DFT results

According to r²SCAN+rVV10, LiMnPa2Se6 (R3) has an electron density of states mass of 34 m_e, an effective density of conduction states at 300 K of 5.1e+21 per cm³, a distance to the next conduction band of its spin of 0.00 eV, a hole density of states mass of 23 m_e, an effective density of valence states at 300 K of 2.7e+21 per cm³ and a distance to the next valence band of its spin of 0.91 eV.